Compound  Space group  Theory  Onset of direct absorption at 1 per μm [eV]  Computed onset above band gap [eV]  Onset of direct absorption at 10 per μm [eV]  Direct absorption at 589 nm [per μm]  Efficiency of an ideal solar cell 0.5 μm thick by direct absorption [%]
RbK3F4  No. 65  r²SCAN shifted to the HSE06 gap  8.08  0.05  8.88  0.00  0.0
manganese thiophosphate (MnPS3)  No. 14  r²SCAN shifted to the HSE06 gap  3.45  0.28  3.73  0.00  1.4
NaMgScBr6  P-31c  r²SCAN+rVV10 shifted to the HSE06 gap  4.56  0.03  4.67  0.00  0.0
Na2BiInO4  No. 10  r²SCAN shifted to the HSE06 gap  3.30  0.45  3.94  0.00  1.9